Calculated properties

- trigonal C5HfTa2W2 (P3m1): DFT-r2SCAN net spin moment 0.00 μB per atom
- hexagonal LaPPt (P-6m2): DFT-PBEsol net spin moment 0.00 μB per atom
- cubic Cl6KOs (F-43m): r2SCAN+rVV10 net spin moment 0.00 μB per atom
- tetragonal Ga4MnPd (P4_2/mmc): DFT-r2SCAN net spin moment 0.00 μB per atom